Computed values

RhNiPt2Al4 in Imm2 (-0.8% uniaxial strain along [010]) was studied in DFT-PBEsol, where its density of states within about 0.4 eV of the Fermi energy equals 0.423 states/eV per atom.

VSn2TaTe7Se in Pm (at 8 GPa) was studied in DFT (LDA), where its density of states within about 0.4 eV of the Fermi energy equals 0.485 states/eV per atom.

Within SCAN, Mg2VSb3 in #36 (at the lattice parameters of Mg2PSb3) is found to have a density of states within about 0.4 eV of the Fermi energy of 0.589 states/eV per atom, a spin polarization near EF of 4.37 % and a maximum local spin moment of 2.371 μ_B.

IrGa4Al in #140 was studied in WC (remark: doubtful: the result may owe much to the strain of another method's geometry), where its density of states within about 0.4 eV of the Fermi energy equals 0.359 states/eV per atom.